At the r²SCAN level, lithium in place of an iridium atom in amorphous Ir45Ta55 (mean over sites) (remark: not checked against measurements; a learned potential made the glass; only 1 site gave a value; sites were chosen for an easy hop of the host's atom) shows a migration barrier into a neighboring Ir vacancy of 1.08 eV.